Crystal	Space group	System	Theory	Remark	Electron affinity [eV]
orthorhombic ZnGeO$_{3}$	No. 62	(001) surface, 10.0 Å film	r²SCAN+rVV10	-	5.31
monoclinic HgRbF$_{2}$Br	No. 11	(110) surface, 15.6 Å film	r2SCAN	-	4.13
trigonal ordered Hg$_{0.5}$Zn$_{0.5}$S$_{0.75}$Te$_{0.25}$	No. 156	(11$\bar{2}$0) surface, 10.1 Å film	r²SCAN+D4	-	4.23
orthorhombic PdGeS$_{3}$	No. 36	2D slab, 2 layers	r²SCAN+rVV10	-	4.81
tetragonal In$_{2}$Ba$_{3}$O$_{4}$S$_{2}$	No. 139	(101) surface, 4.2 Å film	r²SCAN+D3(BJ)-ATM	-	3.59
LiAuC2	P-6m2	(11-20) surface, 16.9 Å film	TASK	-	4.17
orthorhombic HfSr$_{2}$S$_{4}$	No. 55	(100) surface, 7.3 Å film	rev-vdW-DF2	-	3.82
CsRbSb2S4	C2	(100) surface, 7.9 Å film	PBEsol	-	2.19
orthorhombic CoPTe	No. 29	(100) surface, 8.7 Å film	r2SCAN	-	4.69
Cs2Al2P2S	C2/m	(010) surface, 7.9 Å film	HSE06	-	1.92
monoclinic Sr$_{4}$O$_{3}$F$_{2}$	No. 12	(110) surface, 10.2 Å film	HSE12	-	1.24
trigonal AgLuTe$_{2}$	No. 164	(11$\bar{2}$0) surface, 10.6 Å film	HLE17	doubtful: the run may have ended in a false, metastable or unconverged electronic or spin state	4.58
cubic NaKRbSb	No. 216	(110) surface, 8.6 Å film	HISS	-	1.61
tetragonal Ag₂KPSe₄	I4̄2m, tetragonal	(1 0 0) face, 10.3 Å film	HISS	-	3.19
trigonal V$_{2}$RuBaO$_{8}$	No. 164	(10$\bar{1}$0) surface, 9.5 Å film	PBEsol	-	4.07
Bi2SSe2	Pnma	(001) surface, 11.5 Å film	MS0	-	4.17